DFT results

1. Al3CoTi4 (Cm, monoclinic), (010)-oriented surface, 6.0 Å film: DFT-PBEsol density of states within about 0.2 eV of the Fermi energy 1.075 states/eV per atom
2. AgAu6Ba2Zn (C2/m, monoclinic), (010)-oriented surface, 6.9 Å film: DFT-HSE06 (remark: doubtful) density of states within about 0.2 eV of the Fermi energy 0.261 states/eV per atom
3. Pt4Ru5 (I4/mmm, tetragonal), (100)-oriented surface, 8.1 Å film: DFT-HSE06 density of states within about 0.2 eV of the Fermi energy 0.772 states/eV per atom
4. CoGe2Ti (P4/nmm, tetragonal), (100)-oriented surface, 3.7 Å film: DFT (LDA) (remark: doubtful) density of states within about 0.2 eV of the Fermi energy 0.649 states/eV per atom
5. AuSn (Pnma, orthorhombic): WC density of states within about 0.2 eV of the Fermi energy 0.442 states/eV per atom
6. Se6Sn2V (P-31m, trigonal), isolated sheet, 2 layers: r²SCAN+D3(BJ) (remark: doubtful: the cells may differ in a second way, such as a distortion that only some of them made, so their differences needn't come from the stated change) density of states within about 0.2 eV of the Fermi energy 0.249 states/eV per atom
7. CuLaMgZn (F-43m, cubic), (110)-oriented surface, 7.3 Å film: DFT-HSE06 density of states within about 0.2 eV of the Fermi energy 0.701 states/eV per atom
8. V4Al3 (I4/mmm), (100) surface, 6.2 Å film: DFT-PBEsol density of states within about 0.2 eV of the Fermi energy 0.895 states/eV per atom